First-principles data

With optB86b-vdW, we obtain for PbOF [C2/c] a total magnetic moment per atom of 0.0 μ_B/atom.

With r2SCAN+rVV10, we obtain for Ba2ZrTiO6 (barium zirconium titanium oxide) [Fm-3m] a hydrogenic acceptor ionization energy E_A of 5.27 meV, an orbit radius of an acceptor-bound hole in the hydrogenic model of 15.0 angstrom and an effective static dielectric constant seen by a point charge of 94.3.

Calculations on Si_(1−x)Ge_x (x = 25%) doped with 10^20.02 cm⁻³ Ga and grown at 900 °C with HSE (25% exact exchange in Si, 33% in Ge) defect energies with mass action yield a base-10 logarithm of the hole concentration per cm³ of 20.02, a log₁₀ solid solubility (cm⁻³) of 19.91 and a chemical-potential supersaturation of 0.0530 eV.

Calculations on LiCaHf2Sn2 [P-4m2] with PBE yield a total magnetic moment per atom of 0.0 μ_B/atom.

With r2SCAN, we obtain for a covellite CuS(11-20) slab a surface energy of 0.5 J m⁻².

With r2SCAN+rVV10, we obtain for the (11-20) facet of Ra-Au-Bi compound RaAuBi [P-6m2] a surface energy of 0.7 J m⁻².

Calculations on GaAlPS [R3m] with r2SCAN+rVV10 yield a total magnetic moment per atom of 0.0 μ_B/atom.

With VASP (RPBE), we obtain for the palladium (111) facet at a temperature of 180 °C and a strain of −2% a d-band center ε_d of -1.61 eV, a lowest ΔE for place exchange with the second layer of 0.00 eV, an E_ads,CO of -1.62 eV and a fractional surface coverage (θ) of CO of 0.27 ML.